First-principles data

* Yb8CoBi3N3 [P4/mmm]: r²SCAN+rVV10 magnetization M 0.1 μB/atom
* MnTaNb2S6 [C2221]: r²SCAN+rVV10 volume 18 Å3/atom
* ScNb3B8 [P6/mmm], (10-11) surface: r²SCAN surface formation energy 2.9 J m-2
* MnPd2F6 [P42/mnm]: r²SCAN+U maximum on-site magnetic moment 4.19 μ_B, saturation magnetisation μ_0M_s 0.00 T, FM stabilisation energy against the most favourable competing order -93 meV per magnetic atom
* CaF2 [P4/nmm]: r²SCAN compression modulus 80 GPa [experiment: CaF2 (fluorite, Fm-3m): bulk modulus 86.4 GPa (isotropic polycrystal average)]
* W3Ni3SiP2 [P-62m]: r²SCAN formation energy -0.3 eV per atom
* BiSnCl5 [P-1]: r²SCAN+rVV10 volume 26 Å3/atom
* Ba3GaTiN4 [C2/c]: PET-MAD, harmonic, on a structure that the potential relaxed and DFT didn't wavenumber of the lowest-lying q = 0 optical phonon computed with an ML potential (negative for an unstable mode) 36 cm-1, ML-potential frequency of the top Gamma-point phonon excluding the LO shift 778 cm-1, lowest cell-doubling zone-boundary phonon frequency (MLIP, imaginary modes shown as negative) 19 cm-1, wavenumber of the largest imaginary mode from a machine-learned force field (written as negative, 0 if absent) 0 cm-1, maximum phonon frequency (machine-learning potential) 802 cm-1, MLIP-predicted mean phonon wavenumber 268 cm-1
* Cu3CdTc4O12 [Im-3]: r²SCAN+U stabilization energy of the most stable spin configuration found, collinear or not, relative to the trial's own configuration 10.3 meV per magnetic atom, frozen-geometry noncollinear (NCL) energy gain 14.4 meV per magnetic atom, relative spin angle θ for the closest neighbors that are not collinear 113 °, energy gain of noncollinear order over the lowest collinear state 10.3 meV per magnetic atom, E(lowest coplanar or collinear) − E(noncoplanar) 0.0 meV per magnetic atom, magnetisation μ₀M with spins free to rotate 0.09 T
* Ge2MoO7 [I212121]: r²SCAN volume 15 Å3/atom
* Cs2NaEuF6 [Fm-3m]: r²SCAN+rVV10 volume 18 Å3/atom
* TiW2Mn2 [R-3m]: r²SCAN formation energy 0.2 eV per atom
* Sc2MoO5 [C2/m]: HSE06 formation energy -3.0 eV per atom
* CuFeSc2O5 [Pmma]: r²SCAN+U volume 12 Å3/atom
* SnMoO5 [C2/c]: r²SCAN+rVV10 formation energy -1.9 eV per atom
* alpha-quartz SiO2 [P3221], (01-11) surface: PBEsol surface formation energy 1.1 J m-2 [experiment: SiO2 (quartz, P3121): mean surface energy 0.78 J/m² (powder)]
* Cr2SiO4 [Fddd]: r²SCAN+U+rVV10 calculated density 4.30 g/cc, energy relative to competing phases 87 meV/atom
* Ta6Co6Si [Cm]: r²SCAN (remark: the magnetic order is undecided) magnetization M 0.2 μB/atom
* Tb2InGe2 [P4/mbm]: r²SCAN calculated density 8.43 g/cc, electronic density of states at the Fermi level N(EF) 0.44 per eV per atom
* Fe3TaSe5 [P21]: r²SCAN+rVV10 volume 23 Å3/atom
* CdIn2P2Te [Imm2]: HSE06 calculated energy gap 1.2 eV
* La2NiCoO6 [P21/c]: r²SCAN+U formation energy -2.5 eV per atom
* ZrWTe4 [P-1]: r²SCAN+rVV10 volume 30 Å3/atom
* AlSiSe [R-3m]: HSE06 calculated direct gap Eg^dir 2.35 eV, calculated band gap in the presence of spin-orbit coupling 1.75 eV
* PbHfF6 [Cmme]: r²SCAN formation energy -3.5 eV per atom
* LiMo2O4 [Imma]: r²SCAN+U formation energy -2.0 eV per atom
* AgInSe2 [Pna21]: r²SCAN+rVV10 magnetization M 0.0 μB/atom
* PrZn3MnN4 [P21/m]: r²SCAN (remark: 4f moments left out) maximum on-site magnetic moment 2.95 μ_B, saturation magnetisation μ_0M_s 0.00 T, unsigned degree of spin polarisation at EF 0.00 %, FM stabilisation energy against the most favourable competing order -244 meV per magnetic atom
* beta-B2O3 [Cmc21]: an optimally tuned hybrid calculated energy gap 12.8 eV [experiment: B2O3 (amorphous): optical gap 7.2 eV]
* YMoAlC [P21/m]: r²SCAN magnetization M 0.0 μB/atom
* ZnAl2SiN4 [I-42m]: r²SCAN volume 10 Å3/atom
* Li2Co(11-26) surface [R-3m]: r²SCAN surface formation energy 0.4 J m-2